Within optB88-vdW//rev-vdW-DF2, the reaction Ir(MeCp)(cod)* + O* → Ir(MeCp)* + cyclo[CH(O)CH2CH2CHCHCH2CH2CH]* on Ir(111) precovered with 5.0 O per nm² (1.61 nm² cell, cod: 1,5-cyclooctadiene) (remark: the same calculation in rev-vdW-DF2 missed its lab check on clean surfaces' barriers; the clean surface's value is doubtful; DFT didn't follow the whole path; the clean surface's cell may differ in width) is found to have a difference in gas-referenced transition-state energy between the covered and clean surfaces (covered − clean) of 0.42 eV.
the elementary step Rh(C$_2$H$_4$)$_2$* → Rh(C$_2$H$_4$)* + C$_2$H$_4$* over the Al/Rh termination of RhAl(110) after deposition of 11.9 Al atoms per nm² (supercell area of 1.01 nm²) was studied in RPBE//rev-vdW-DF2 (remark: it binds differently on the clean surface), where its difference in gas-referenced transition-state energy between the covered and clean surfaces (covered − clean) equals -1.32 eV.
Within rev-vdW-DF2, the reaction Ni(iPr-amd)2* → Ni(CH$_3$CH(CH$_3$)NC(CH$_3$)NC(CH$_3$)CH$_3$)(iPr-amd)* + H* on Al/Ni-terminated NiAl(110) precovered with 1.8 CH$_3$CH(CH$_2$)CH$_3$ per nm² (1.64 nm² cell, iPr-amd: N,N'-diisopropylacetamidinate) (remark: this method missed its lab check on clean surfaces' barriers; the clean surface was searched harder than the layer; it binds differently on the clean surface) is found to have a difference in gas-referenced transition-state energy between the covered and clean surfaces (covered − clean) of 0.38 eV.
Within optB88-vdW//rev-vdW-DF2, the dissociation of adsorbed IrF$_6$ into adsorbed IrF$_5$ and adsorbed F on the Si-terminated (011) surface of IrSi (b < a < c setting) precovered with 7.6 Si per nm² (supercell area of 1.57 nm²) (remark: the same calculation in rev-vdW-DF2 missed its lab check on clean surfaces' barriers; the surface itself rearranges; the clean surface's value is doubtful; further bonds break past the saddle; it binds differently on the clean surface) is found to have a difference in gas-referenced transition-state energy between the covered and clean surfaces (covered − clean) of -1.67 eV.
the reaction SiH2I2* → SiHI2* + H* on Co/Si-terminated CoSi(100) precovered with 0.6 iPr-dad per nm² (1.56 nm² cell, iPr-dad: 1,4-diisopropyl-1,4-diazabutadiene) was studied in r2SCAN+rVV10//rev-vdW-DF2 (remark: the same calculation in rev-vdW-DF2 missed its lab check on clean surfaces' barriers; the slab's lower magnetic state isn't used; the clean surface's value is doubtful; the clean surface's cell may differ in width), where its difference in gas-referenced transition-state energy between the covered and clean surfaces (covered − clean) equals -0.58 eV.
the reaction Ru(tmm)(CO)3* → Ru(CO)3* + tmm* on Ru(10-15) precovered with 2.4 tmm per nm² (1.69 nm² cell, tmm: trimethylenemethane) was studied in optB88-vdW//rev-vdW-DF2 (remark: the same calculation in rev-vdW-DF2 missed its lab check on clean surfaces' barriers; the barrier may be far too high, as the path may not begin at the reactant's lowest pose; the clean surface's value is doubtful), where its difference in gas-referenced transition-state energy between the covered and clean surfaces (covered − clean) equals 2.08 eV.
Within r2SCAN+rVV10//rev-vdW-DF2, the reaction H2O* → OH* + H* on Rh(111) precovered with 3.0 CH2CHCH2 per nm² (1.01 nm² cell) (remark: the same calculation in rev-vdW-DF2 missed its lab check on clean surfaces' barriers; the slab's lower magnetic state isn't used; it binds differently on the clean surface) is found to have a difference in gas-referenced transition-state energy between the covered and clean surfaces (covered − clean) of -0.07 eV.
Within RPBE//rev-vdW-DF2, SiH$_2$Cl$_2$* scission to SiHCl$_2$* + H* on Si-terminated PtSi (011) (axis convention b < a < c) precovered by 6.3 Cl nm⁻² (supercell area of 1.58 nm²) (remark: the surface itself rearranges; it binds differently on the clean surface) is found to have a difference in gas-referenced transition-state energy between the covered and clean surfaces (covered − clean) of 1.45 eV.
Within rev-vdW-DF2, the reaction Ti(N(CH3)2)2Cl2* + H* → Ti(N(CH3)2)Cl2* + HN(CH3)2* on Al-terminated Al3Ti(110) precovered with 17.1 H per nm² (supercell area of 1.4 nm²) (remark: this method missed its lab check on clean surfaces' barriers; the surface itself rearranges; the layer rearranges into a higher form than its reference, and a lower one may exist; the search may have missed a lower arrangement of the layer) is found to have a difference in gas-referenced transition-state energy between the covered and clean surfaces (covered − clean) of 1.04 eV.
the reaction Al(C2H5)3* → Al(C2H5)2* + C2H5* on Al-terminated γ-TiAl(110) precovered with 6.6 C2H5 per nm² (supercell area of 1.37 nm²) was studied in RPBE//rev-vdW-DF2 (remark: the barrier may be too high, as the path starts above the reactants' lowest state; the saddle has no imaginary mode on a rigid slab; the surface itself rearranges; the layer rearranges into a higher form than its reference, and a lower one may exist; may include a further rebuilding of the surface; it binds differently on the clean surface), where its difference in gas-referenced transition-state energy between the covered and clean surfaces (covered − clean) equals 5.42 eV.
the reaction CH3OH* → CH3O* + H* on Mo(321) precovered with 1.2 C6H6 per nm² (1.67 nm² cell) was studied in rev-vdW-DF2 (remark: this method missed its lab check on clean surfaces' barriers; the clean surface's cell may differ in width), where its difference in gas-referenced transition-state energy between the covered and clean surfaces (covered − clean) equals 0.08 eV.
Within r2SCAN+rVV10//rev-vdW-DF2, Si$_3$H$_8$* → SiH$_3$SiHSiH$_3$* + H* over Ni-terminated δ-Ni$_2$Si(100) (axes b < a < c) in the presence of 13.4 Si per nm² (supercell area of 1.05 nm²) (remark: the same calculation in rev-vdW-DF2 missed its lab check on clean surfaces' barriers; it binds differently on the clean surface) is found to have a difference in gas-referenced transition-state energy between the covered and clean surfaces (covered − clean) of 3.14 eV.
Within r2SCAN+rVV10//rev-vdW-DF2, the reaction Ti(C6H6)2* → Ti(cyclo[CCHCHCHCHCH])(C6H6)* + H* on Si-terminated C54-TiSi2(111) precovered with 5.5 I per nm² (supercell area of 1.82 nm²) (remark: the same calculation in rev-vdW-DF2 missed its lab check on clean surfaces' barriers; the barrier may be too low, as DFT didn't follow the whole path; it binds differently on the clean surface) is found to have a difference in gas-referenced transition-state energy between the covered and clean surfaces (covered − clean) of 0.03 eV.
the reaction ScCp2Cl* → Sc(cyclo[CCHCHCHCH])CpCl* + H* on Al/Sc-terminated Al3Sc(111) precovered with 10.3 Sc per nm² (supercell area of 2.03 nm²) was studied in optB88-vdW//rev-vdW-DF2 (remark: the same calculation in rev-vdW-DF2 missed its lab check on clean surfaces' barriers; the surface itself rearranges; it binds differently on the clean surface), where its difference in gas-referenced transition-state energy between the covered and clean surfaces (covered − clean) equals -2.40 eV.
the reaction SiH2I2* → SiH2I* + I* on Si-terminated Mo3Si(110) precovered with 7.4 Br per nm² (1.35 nm² cell) was studied in optB88-vdW//rev-vdW-DF2 (remark: the same calculation in rev-vdW-DF2 missed its lab check on clean surfaces' barriers; the layer rearranges into a higher form than its reference, and a lower one may exist; it binds differently on the clean surface), where its difference in gas-referenced transition-state energy between the covered and clean surfaces (covered − clean) equals 2.83 eV.
Within r2SCAN+rVV10//rev-vdW-DF2, the reaction Al(CH3CH(CH2)CH3)3* → Al(CH3CH(CH2)CH3)2* + CH3CH(CH2)CH3* on Al-terminated RuAl(100) precovered with 2.5 (Cp) per nm² (1.61 nm² cell) (remark: the same calculation in rev-vdW-DF2 missed its lab check on clean surfaces' barriers; the clean surface was searched harder than the layer; it binds differently on the clean surface) is found to have a difference in gas-referenced transition-state energy between the covered and clean surfaces (covered − clean) of 0.72 eV.